Relaxed structures from a DFT study of the aqueous cleavage of the Ge-Ge bond of GeH2(GeH3)-GeH3 (a cluster model of germanium) by F⁻; 4 further explicit waters

They can include metastable forms and fragments. Learned potentials proposed many of the starting structures.

The reactants' complex (1 F, 3 Ge, 16 H and 4 O atoms, charge -1, singlet), relaxed in B3LYP-D4 in a continuum of water:
24
pbc="F F F"
Ge -2.881 -0.685 -0.155
Ge -0.963 -2.151 0.16
Ge 0.342 -2.383 -1.883
F 1.005 1.7 0.561
O -0.809 1.2 2.39
O 0.115 1.869 -1.899
O 2.315 3.885 1.17
O 2.632 -0.362 0.459
H -3.824 -1.286 -1.22
H -3.682 -0.522 1.155
H -2.441 0.711 -0.634
H -1.462 -3.551 0.589
H -0.069 -1.625 1.306
H -0.482 -3.134 -2.95
H 1.643 -3.176 -1.633
H 0.729 -1.009 -2.466
H -0.129 1.379 1.689
H -0.963 0.245 2.335
H 0.442 1.799 -0.964
H 0.062 0.951 -2.203
H 1.822 3.048 0.96
H 2.52 3.82 2.114
H 2.067 -1.133 0.617
H 2.01 0.41 0.502

The products' complex (1 F, 3 Ge, 16 H and 4 O atoms, charge -1, singlet), relaxed in B3LYP-D4 in a continuum of water:
24
pbc="F F F"
Ge 0.704 -0.658 -1.434
Ge -0.515 -0.153 0.6
Ge 1.761 3.312 -0.248
F -2.335 -0.878 -0.843
O 0.931 0.401 1.698
O -2.086 -3.44 -1.106
O 3.151 -1.127 1.462
O -4.408 -0.37 0.62
H 0.648 -2.172 -1.728
H 2.189 -0.25 -1.314
H 0.093 0.091 -2.634
H -1.4 1.104 0.634
H -1.068 -1.326 1.428
H 2.984 2.401 -0.051
H 2.182 4.568 -1.035
H 0.676 2.559 -1.033
H 0.642 0.574 2.607
H 1.207 3.738 1.122
H -1.157 -3.567 -1.346
H -2.179 -2.45 -1.006
H 3.293 -1.148 0.504
H 2.338 -0.567 1.571
H -3.601 -0.563 0.062
H -4.05 -0.079 1.472

An intermediate (1 F, 3 Ge, 16 H and 4 O atoms, charge -1, singlet), relaxed in B3LYP-D4 in a continuum of water:
24
pbc="F F F"
Ge -0.419 2.197 -1.051
Ge -1.077 1.102 1.018
Ge -2.687 -1.128 -1.271
F 0.215 1.809 2.196
O 2.461 0.269 1.633
O 1.329 -2.252 1.706
O 2.527 -0.07 -1.115
O 0.675 -2.089 -1.008
H 0.898 2.966 -0.829
H -1.524 3.188 -1.461
H -0.227 1.16 -2.17
H -2.338 1.617 1.732
H -0.772 -0.377 1.265
H -2.591 0.211 -0.339
H -3.953 -1.68 -0.453
H -3.585 -0.369 -2.362
H 1.735 0.882 1.867
H 2.497 0.276 0.646
H 1.73 -1.348 1.767
H 0.533 -2.204 2.257
H 1.81 -0.75 -1.185
H 2.242 0.66 -1.684
H -0.278 -1.862 -1.124
H 0.797 -2.211 -0.036

An intermediate (1 F, 3 Ge, 16 H and 4 O atoms, charge -1, singlet), relaxed in B3LYP-D4 in a continuum of water:
24
pbc="F F F"
Ge -0.429 0.192 -1.426
Ge -1.433 0.326 0.788
Ge 1.575 3.611 -0.467
F -3.093 -0.534 0.252
O 0.482 1.222 1.634
O -2.268 -3.085 0.072
O 1.981 -1.051 1.549
O 0.498 -2.914 0.136
H -0.712 1.496 -2.198
H -1.063 -0.98 -2.203
H 1.092 -0.018 -1.35
H -2.11 1.626 1.238
H -1.162 -0.722 1.873
H 2.504 4.889 -0.189
H 0.479 4.433 -1.298
H 2.39 3.147 -1.766
H 0.854 1.943 1.045
H 1.132 0.472 1.6
H -2.662 -2.182 0.089
H -2.534 -3.46 -0.781
H 2.795 -0.972 1.028
H 1.421 -1.694 1.048
H -0.49 -2.935 0.118
H 0.755 -2.812 -0.793
